Computed values

NH4ICl2 (space group P-42_1m); r2SCAN+D4; electric field gradient Vzz at the I site: 180.19 10²¹ V/m²; EFG asymmetry parameter η at I: 0.02; frequency of the upper ¹²⁷I NQR line: 899.2 MHz
Cs2PtI6 (space group Fm-3m); r2SCAN+rVV10; electric field gradient Vzz at the I site: 82.04 10²¹ V/m²; EFG asymmetry parameter η at I: 0.00; frequency of the upper ¹²⁷I NQR line: 409.5 MHz
InI2F (space group Cmcm); r2SCAN+rVV10; electric field gradient Vzz at the I site: 77.11 10²¹ V/m²; EFG asymmetry parameter η at I: 0.07; frequency of the upper ¹²⁷I NQR line: 384.5 MHz